α-cristobalite SiO2(101) with 4.9 NH2 per nm², band of the Si-N stretch of NH2 bonded to Si (mixed with the motion of the slab's own bonds; 4 modes per cell) at the reacting site after the step N-H* + HfCl4 → N-HfCl3* + HCl, 1.6 nm² cell by rev-vdW-DF2 (remark: one of several forms of this termination; the product may have lower forms) → d_avg of the bonds involved in the stretching mode 1.719 Å
(111)-oriented bixbyite In2O3 with a hydroxylated surface (bridging OH: 3.4 nm⁻²), band of the symmetric Mo-O stretch of O bonded to In and Mo (one mode per cell) at the reacting site after the step O-H* + MoO2Cl2 → O-MoO2Cl* + HCl, 1.8 nm² cell by r²SCAN+rVV10 (remark: the product may have lower forms) → d_avg of the bonds involved in the stretching mode 1.728 Å, Cartesian interatomic force constant along the bond 40.7 eV/Å²